{"formula": "C6H6NO5P", "sg": "Fdd2", "xc": "r²SCAN+rVV10", "hole effective mass along [001] [m0]": 27, "mh* along b [m0]": 28, "m*h,a [m0]": 29}
{"formula": "Al4 Au1 Ca2 Pd1", "sg": "Amm2", "xc": "r2SCAN", "ρλ along the worst axis [×10⁻¹⁶ Ω m²]": 18.7}